First-principles data

3R-calcium disilicide (R-3m) by PBEsol → density of electronic states g(E) within roughly 0.2 eV on either side of the Fermi level 0.250 states/eV per atom, average band velocity magnitude at EF 4.101 10⁵ m/s, polarization-averaged intraband plasma energy 2.428 eV, Drude ħω_p (ab-plane component) 2.146 eV, c-axis unscreened plasma energy 2.909 eV, direction-averaged ρλ 37.67 10⁻¹⁶ Ω m²
Cu2ClBr (P3m1), (0001)-plane biaxial strain: -0.8% by PET-MAD-S 1.6 (machine-learned potential) → strain-induced change in total energy 0.614 meV/atom, average of the two in-plane principal stresses (tension taken as positive) -0.594 GPa
Ba2Mn2Sb2O (P6_3/mmc), (0001)-plane biaxial strain: +1% by PBEsol → a 4.692 angstrom, lattice constant c 19.48 angstrom, D_calc 5.758 g/cm³, average nearest-neighbour interatomic distance 2.530 angstrom, min. Ba–1NN distance 2.709 angstrom, longest Ba bond length in the first coordination shell 3.507 angstrom; vs measured: unstrained Ba2Mn2Sb2O (P63/mmc): a = 4.71, c = 20.04 Å
LuTe (Fm-3m), on the lattice of LuSe by PET-OMAD-S (machine-learned potential) → elastic constant C11 338.6 GPa, elastic constant C12 37.95 GPa, elastic constant C44 -32.12 GPa
Ti2W3CN4 (P3m1), under biaxial strain of -1.5% in the (0001) plane, other dimensions fixed by PBEsol → density of electronic states g(E) within roughly 0.2 eV on either side of the Fermi level 0.373 states/eV per atom, strain-induced change in total energy 12.76 meV/atom, average of the two in-plane principal stresses (tension taken as positive) -13.89 GPa
K2ClBr (R-3m), (0001)-plane biaxial strain: +0.5% by r2SCAN → relative change in the (0001) interplanar spacing -0.544 %
Pt6GeSi2 (P-62m) by PET-OMAD-S (machine-learned potential) (remark: without LO-TO splitting) → highest Γ-point phonon frequency 383 cm-1
TaNbO4 (Cmmm) by PBE → lowest zone-centre optic mode frequency (negative when imaginary) 102.7 cm-1
CoNi7Ge4Si4 (Pm), (010)-plane biaxial strain: +2% by r2SCAN → density of electronic states g(E) within roughly 0.4 eV on either side of the Fermi level 0.294 states/eV per atom, strain-induced change in total energy 2.236 meV/atom, average of the two in-plane principal stresses (tension taken as positive) 1.583 GPa
La3GdO6 (P3m1) by SCAN → maximum site-projected spin moment 6.836 μB
LiGe (Immm) by r2SCAN → D_calc 3.332 g/cm³, average nearest-neighbour interatomic distance 2.450 angstrom, a 4.290 angstrom, unit-cell parameter b 5.552 angstrom, lattice constant c 6.660 angstrom, first-shell ⟨d⟩ at the Ge site 2.311 angstrom; vs measured: LiGe (I41/a): density = 3.75 g/cm³
CuAuO2 (R-3m), at a pressure of 6 GPa by r2SCAN → mean atomic volume 11 A^3/atom
ZrTi3O8 (Cmmm), +3% shear deformation between [100] and [010] by SevenNet-l3i5 (machine-learned potential) → lowest zone-centre optic mode frequency (negative when imaginary) -138.9 cm-1
PbZnBiBr (P-6m2) by LDA → mean atomic volume 27 A^3/atom
W3ReSe6Te2 (Pmm2) by PBE+D3(BJ) → mean atomic volume 21 A^3/atom
Ti3Ni3Ge2Si (P-6) by PBE → enthalpy of formation -0.7 eV/atom
SnSiO4 (P2_1) by MACE-MPA-0+D3(BJ) (machine-learned potential) → K0 29 GPa
V6SiAs (Pm-3), -1.5% strain applied along the [001] axis by PBE → mean atomic volume 13 A^3/atom
Ca3RuMnO7 (I4mm) by PBE+U → magnetic moment 0.4 μB/atom
Ca2Sn2Se3Te3 (Cm) by SCAN → density of electronic states g(E) within roughly 0.2 eV on either side of the Fermi level 0.181 states/eV per atom
MnCo (P4/mmm), at the lattice parameters of MnPd by LAK (remark: doubtful: it relaxed to a cell whose proportions differ from the given one's by over 8%) → density of electronic states g(E) within roughly 0.4 eV on either side of the Fermi level 0.624 states/eV per atom, degree of spin polarisation around EF -19.20 %, maximum site-projected spin moment 4.270 μB
MnFe2Ni9 (Cmmm), at a pressure of 9 GPa by LDA → density of electronic states g(E) within roughly 0.4 eV on either side of the Fermi level 0.974 states/eV per atom, degree of spin polarisation around EF -19.10 %, maximum site-projected spin moment 2.904 μB
CdZnO2 (P3m1), (0001)-plane biaxial strain: +0.5% by MACE-MPA-0 (machine-learned potential) → strain-induced change in total energy 0.323 meV/atom, average of the two in-plane principal stresses (tension taken as positive) 0.710 GPa
rocksalt hafnium(IV) carbide (Fm-3m) by r2SCAN → density of electronic states g(E) within roughly 0.2 eV on either side of the Fermi level 0.120 states/eV per atom, polarization-averaged intraband plasma energy 3.666 eV, direction-averaged ρλ 28.18 10⁻¹⁶ Ω m²